DFT results

With r2SCAN meta-GGA, we obtain for IMg2S2Te5Zn6 [No. 8] (two widely spaced dopants) (remark: doubtful) a pair interaction energy E_int (negative values indicate attraction) of -0.820 eV. Calculations on antimony on the silicon site (next to 1 Mo, 5 Si and 4 W) in Mo2Si10TaW2 [No. 139] (x_Sb = 2.5%) with r2SCAN meta-GGA yield a cell parameter a of 3.231 Å, a unit cell dimension c of 39.54 Å, an average nearest-neighbor distance at the 10-coordinate dopant site of 2.710 Å and a ΔV_atom/V_atom of 1.185 %.